| formula | symmetry | case | functional | remark | result |
|---|---|---|---|---|---|
| Hg6S3SeTe2 | C2/m | - | PBEsol | - | electronic density of states near the Fermi level (within about 0.4 eV) 0.437 states/eV per atom |
| CoNi3Ga4Ge4 | I-42m | -3.6% uniaxial strain along [110], other dimensions held | PBEsol | - | electronic density of states near the Fermi level (within about 0.4 eV) 0.466 states/eV per atom; E_strained − E_unstrained 12.06 meV per atom; σ (uniaxial, tension positive) -7.799 GPa |
| BaCaIn2AsP | No. 12 | on the lattice of BaCaAg2AsP | r2SCAN+SOC | - | electronic density of states near the Fermi level (within about 0.4 eV) 0.233 states/eV per atom |
| BaMgAg | No. 129 | - | rVV10 | - | electronic density of states near the Fermi level (within about 0.4 eV) 0.767 states/eV per atom |
| Ba4InGa5Si2 | Imm2 | - | optB86b-vdW | - | electronic density of states near the Fermi level (within about 0.4 eV) 0.560 states/eV per atom |
| Ge4Si3C | No. 6 | - | MS-B86bl | - | electronic density of states near the Fermi level (within about 0.4 eV) 0.115 states/eV per atom |
| hcp Sc | - | - | TM | - | electronic density of states near the Fermi level (within about 0.4 eV) 1.717 states/eV per atom |
| V4SiTe8 | No. 216 | - | PBEsol | - | electronic density of states near the Fermi level (within about 0.4 eV) 0.543 states/eV per atom; near-E_F spin polarization -22.53 %; polycrystalline shear modulus in the Voigt-Reuss-Hill approximation 39.33 GPa; polycrystalline Young's modulus (Hill) 97.53 GPa; elastic tensor component C11 110.0 GPa; elastic tensor component C12 38.66 GPa |
| Ag3Sn | Pm-3m | - | LDA | - | electronic density of states near the Fermi level (within about 0.4 eV) 0.317 states/eV per atom |
| Hf4SnPbAs6 | No. 121 | -0.8% biaxial strain in the (100) plane | r²SCAN | doubtful | electronic density of states near the Fermi level (within about 0.4 eV) 0.380 states/eV per atom |
| InBi | No. 216 | - | PBEsol | - | electronic density of states near the Fermi level (within about 0.4 eV) 0.137 states/eV per atom; Γ-point frequency of the computational cell's topmost phonon branch 141.5 cm^-1 |
| VNi5 | No. 2 | - | MS1 | - | electronic density of states near the Fermi level (within about 0.4 eV) 1.070 states/eV per atom |
| NbMoCr2C2 | No. 99 | - | HSE06 | - | electronic density of states near the Fermi level (within about 0.4 eV) 0.497 states/eV per atom |
| Nb3Fe2Pd | P4/mmm | - | HSE06 | - | electronic density of states near the Fermi level (within about 0.4 eV) 0.629 states/eV per atom; near-E_F spin polarization 20.06 %; largest local magnetic moment (spin contribution) 2.879 Bohr magnetons |
| Ta6TiVCo4 | Amm2 | - | LDA | - | electronic density of states near the Fermi level (within about 0.4 eV) 0.989 states/eV per atom |
| Ti3Sn2S5Se5 | P3m1 | - | r2SCAN+D3(BJ) | - | electronic density of states near the Fermi level (within about 0.4 eV) 0.222 states/eV per atom |
| SnW4S3Se7 | No. 156 | - | vdW-DF3-opt2 | - | electronic density of states near the Fermi level (within about 0.4 eV) 0.455 states/eV per atom |
| Ga4BiSb3 | No. 215 | - | r²SCAN | - | electronic density of states near the Fermi level (within about 0.4 eV) 0.037 states/eV per atom; polycrystalline shear modulus in the Voigt-Reuss-Hill approximation 31.81 GPa; polycrystalline Young's modulus (Hill) 78.91 GPa; Γ-point frequency of the computational cell's topmost phonon branch 216.2 cm^-1; ΔE_mix vs. F-43m GaSb and F-43m GaBi 5.401 meV per atom; ν_VRH 0.240 |
| LaNi4Ge | Cmmm | - | optB88-vdW | - | electronic density of states near the Fermi level (within about 0.4 eV) 0.646 states/eV per atom |
| AuPdSb | P213 | - | HSE06 | doubtful | electronic density of states near the Fermi level (within about 0.4 eV) 0.340 states/eV per atom |
| Ca2PdIn | No. 65 | - | HSE06 | - | electronic density of states near the Fermi level (within about 0.4 eV) 0.402 states/eV per atom |
| Nb2VMn3 | No. 123 | - | PBEsol | - | electronic density of states near the Fermi level (within about 0.4 eV) 0.552 states/eV per atom |
| AgAuSn8 | No. 21 | - | r²SCAN | - | electronic density of states near the Fermi level (within about 0.4 eV) 0.424 states/eV per atom; Γ-point frequency of the computational cell's topmost phonon branch 135.1 cm^-1 |
| PdCuSn4 | No. 123 | - | PBEsol | - | electronic density of states near the Fermi level (within about 0.4 eV) 0.407 states/eV per atom; Γ-point frequency of the computational cell's topmost phonon branch 163.1 cm^-1 |